[RPBE] Ti diffusion along the coincidence-site-lattice interface between Cu(111) and β-Si3N4(0001), matched at 9:1 surface cells, rotated by 0°, Si3N4 strained by -0.3% and -0.3% (remark: the same calculation in r2SCAN missed its lab check; an idealized interface): migration barrier of the pair of substitutional Ti and a vacancy on Cu sites (along [-101]) = 1.07 eV, migration barrier of the pair of substitutional Ti and a vacancy on Cu sites (along [1-21]) = 1.07 eV
[DFT (PBEsol)] Ti diffusion along the coincidence interface of Cu(111) with bcc Ta(110), matched at 14:10 surface cells, rotated by 10.2°, Ta strained by 3.1% and -2.7% (remark: the same calculation in r2SCAN missed its lab check; an idealized interface): migration barrier of the pair of substitutional Ti and a vacancy on Cu sites (along [-101]) = 1.08 eV, migration barrier of the pair of substitutional Ti and a vacancy on Cu sites (along [1-21]) = 1.08 eV